{"formula": "titanium at the Σ7 (21-30)[0001] symmetric tilt grain boundary in hcp ruthenium", "case": "most stable site, solute coverage of 1 atom per 0.61 nm²", "xc": "DFT (r2SCAN)", "distance between the titanium solute and its closest ruthenium neighbor [Å]": 2.66, "q_Bader of the Ti solute [e]": 1.49, "local magnetic moment of the Ti solute from Hirshfeld analysis [μ_B]": 0.00, "Voronoi atomic volume of segregated Ti [Å^3]": 16.9}